Simulation summary

## Sn3Si3C4Ge2 (P3m1)
rev-vdW-DF2 results
cell parameter a: 3.354 angstrom
c lattice constant: 20.73 angstrom
crystal density: 5.212 g/cc
mean distance to the closest neighbouring atom: 2.086 angstrom

## PdNi6 (R-3)
DFT (PBE) results
cell parameter a: 6.717 angstrom
c lattice constant: 6.226 angstrom
crystal density: 9.389 g/cc
mean distance to the closest neighbouring atom: 2.487 angstrom
min. Pd–1NN distance: 2.559 angstrom
maximum distance from Pd to its first-shell neighbors: 2.570 angstrom

## ordered Ge0.75Si0.25 (P3m1)
DFT (PBEsol) results
cell parameter a: 3.946 angstrom
c lattice constant: 6.514 angstrom
crystal density: 4.649 g/cc
mean distance to the closest neighbouring atom: 2.416 angstrom

## SiGe (P3m1)
DFT (PBEsol) results
cell parameter a: 3.923 angstrom
c lattice constant: 12.86 angstrom
crystal density: 3.905 g/cc
mean distance to the closest neighbouring atom: 2.386 angstrom
min. Ge–1NN distance: 2.402 angstrom
maximum distance from Ge to its first-shell neighbors: 2.469 angstrom

## Hf2Zr3S7Se3 (P3m1)
rev-vdW-DF2 results
cell parameter a: 3.673 angstrom
c lattice constant: 29.59 angstrom
crystal density: 5.246 g/cc
mean distance to the closest neighbouring atom: 2.582 angstrom
min. Se–1NN distance: 2.675 angstrom
maximum distance from Se to its first-shell neighbors: 2.694 angstrom

## ordered W0.875Mo0.125 (P-4m2), +1.5% uniaxial strain along [110]
r2SCAN meta-GGA results
cell parameter a: 5.081 angstrom
c lattice constant: 5.036 angstrom
crystal density: 17.67 g/cc
mean distance to the closest neighbouring atom: 2.602 angstrom
min. W–1NN distance: 2.518 angstrom
maximum distance from W to its first-shell neighbors: 3.130 angstrom

## In2GaN2As (P3m1), +2% uniaxial strain along [0001]
DFT (PBE) results
cell parameter a: 3.685 angstrom
c lattice constant: 18.91 angstrom
crystal density: 6.007 g/cc
mean distance to the closest neighbouring atom: 2.212 angstrom
min. Ga–1NN distance: 1.964 angstrom
maximum distance from Ga to its first-shell neighbors: 2.198 angstrom

## NiAl7 (C2/m), -1.5% biaxial strain in the (001) plane
DFT (PBEsol) results
cell parameter a: 17.65 angstrom
b-axis length: 2.778 angstrom
c lattice constant: 4.822 angstrom
crystal density: 3.486 g/cc
mean distance to the closest neighbouring atom: 2.649 angstrom
min. Ni–1NN distance: 2.551 angstrom